r2SCAN + SOC gives ZnGeAsP (I212121, No. 24) (remark: The undoped crystal's own electrons and holes change the coefficient by 10 μV/K or more up to 10¹⁸ per cm³ at 900 K, and the second set's often at heavier doping and lower temperature too. Those values hang on the gap, and on giving electrons and holes the same relaxation time. r2SCAN usually makes a gap too narrow. HSE06 gives these bands a gap of 1.60 eV) an undoped Seebeck coefficient α at 600 K (scattering rate ∝ DOS) of -234 uV/K and an undoped Seebeck coefficient α at 900 K (scattering rate ∝ DOS) of -85 uV/K.
r2SCAN predicts that La3Gd5O12 (I212121, No. 24) has a c_v at 298 K of 0.303 J g⁻¹ K⁻¹.
r2SCAN + SOC gives La6CrO12 (R-3) (remark: The undoped crystal's own electrons and holes change the coefficient by 10 μV/K or more up to 10¹⁹ per cm³ at 900 K, and the second set's often at heavier doping and lower temperature too. Those values hang on the gap, and on giving electrons and holes the same relaxation time. r2SCAN usually makes a gap too narrow. HSE06 gives these bands a gap of 2.03 eV; The holes are so heavy that they may hop rather than move in bands, which the calculation assumes) an intrinsic σ/τ along the a axis at 600 K of 0.00021 ×10¹⁸ per Ω m s, an intrinsic σ/τ along the a axis at 900 K of 0.0095 ×10¹⁸ per Ω m s, an undoped electrical conductivity over relaxation time along the c axis at 600 K of 0.00017 ×10¹⁸ per Ω m s and an undoped electrical conductivity over relaxation time along the c axis at 900 K of 0.0081 ×10¹⁸ per Ω m s.
r2SCAN gives Be3(AsO4)2·2H2O (C2/c) a frequency ω of the strongest infrared-active mode of 3287 cm-1, an intensity of the strongest IR band of 2599 km/mol, a combined IR intensity of all vibrational modes of 15440 km/mol and a wavenumber of the highest-lying longitudinal polar phonon of 3682 cm-1.
r2SCAN predicts that YRu2Ge2 (I4/mmm, No. 139) has an averaged Y self-IFC of 64 N/m, an averaged Ru self-IFC of 237 N/m and an averaged Ge self-IFC of 209 N/m.
r2SCAN+rVV10 predicts that C10H22MgO2 (C2/c, No. 15) has a centroid of the Mg-projected phonon DOS of 301 cm-1, a centroid of the H-projected phonon DOS of 1638 cm-1, a centroid of the C-projected phonon DOS of 747 cm-1 and a centroid of the O-projected phonon DOS of 552 cm-1.
r2SCAN predicts that KCuHfS3 (Cmcm, No. 63) has an averaged K self-IFC of 29 N/m, an averaged Cu self-IFC of 84 N/m, an averaged Hf self-IFC of 153 N/m and an averaged S self-IFC of 130 N/m.
r2SCAN + SOC gives n-type conduction in C6H6CdINO3 (P-1, No. 2) (remark: The electrons are so heavy that they may hop rather than move in bands, which the calculation assumes) a peak τ-scaled power factor σS²/τ at 300 K of 4.4 ×10¹⁰ W/(m K² s), a peak τ-scaled power factor σS²/τ at 600 K of 4.2 ×10¹⁰ W/(m K² s) and a peak τ-scaled power factor σS²/τ at 900 K of 4.0 ×10¹⁰ W/(m K² s).
HSE06 + SOC gives n-type conduction in AgAlSeS (Cc, No. 9) a S at carrier concentration 1e+18 cm⁻³ and T = 300 K of -290 uV/K, a S at carrier concentration 1e+19 cm⁻³ and T = 300 K of -118 uV/K and a S at carrier concentration 1e+20 cm⁻³ and T = 300 K of -31 uV/K.
r2SCAN predicts that Rb2NaRhF6 (Fm-3m, No. 225) has a frequency ω of the strongest infrared-active mode of 513 cm-1, an intensity of the strongest IR band of 1089 km/mol, a combined IR intensity of all vibrational modes of 1615 km/mol and a wavenumber of the highest-lying longitudinal polar phonon of 566 cm-1.
r2SCAN gives Ba3Nb2O7 (I4/mmm, No. 139) a ρ(300 K) of 20.0 uOhm cm.
r2SCAN predicts that Ca2AgCuF8 (P-1, No. 2) has a c_v at 298 K of 0.644 J g⁻¹ K⁻¹.